Zn on Si's site in RuSi (Pm-3m) (rich limits set by the pure elements or spontaneous vacancies, ignoring other compounds) was studied in RPBE on r²SCAN geometries (remark: not checked against measurements; may not be converged with the cell's size), where its solution energy (Ru-rich, Zn from bulk Zn) equals -0.14 eV and its solution energy (Si-rich, Zn from bulk Zn) equals 0.33 eV. Vanadium substituting for nickel in NiAl (Pm3̄m, No. 221) (rich limits set by the pure elements or spontaneous vacancies, ignoring other compounds) was studied in r²SCAN (remark: not checked against measurements), where its solution energy (Ni-rich, V from bulk V) equals 1.42 eV and its solution energy (Al-rich, V from bulk V) equals 0.36 eV. Si_N in Nb₄N₃ (I4/mmm, No. 139) (the lowest of the inequivalent sites) was studied in PBEsol on r²SCAN geometries (remark: not checked against measurements), where its solution energy (against bulk Si and N2) equals 5.44 eV. Within PBEsol on r²SCAN geometries, Li on Ru's site in Ru2Al3 (I4/mmm) (remark: not checked against measurements) is found to have a solution energy (against bulk Li and bulk Ru) of 1.38 eV. Within optB86b-vdW on r²SCAN geometries, vanadium substituting for titanium in TiSi (Pnma, No. 62) (rich limits set by the pure elements or spontaneous vacancies, ignoring other compounds) (remark: not checked against measurements) is found to have a solution energy (Ti-rich, V from bulk V) of 0.86 eV and a solution energy (Si-rich, V from bulk V) of -0.69 eV. Within optB86b-vdW on r²SCAN geometries, Ga_N in TaN (P6̄2m, No. 189) (remark: not checked against measurements; may not be converged with the cell's size) is found to have a solution energy (against bulk Ga and N2) of 7.79 eV. Mnᵢ in ZrSi₂ (Cmcm, No. 63) was studied in optB86b-vdW on r²SCAN geometries (remark: not checked against measurements), where its solution energy (against bulk Mn) equals -0.52 eV. Bi_Ta in Ta₂AlC (P6₃/mmc, No. 194) was studied in RPBE on r²SCAN geometries (remark: not checked against measurements), where its solution energy (against bulk Bi and bulk Ta) equals 5.01 eV.